Computed values

Calculations on the (11-1) face of Sn2CuSb3 (Cc) with the study of adsorption in HSE06 (starting from r2SCAN's structures) (remark: at this coverage; on one of two sides that nearly tie) yield a HSE06 adsorption energy of H relative to that of N of -1.74 eV.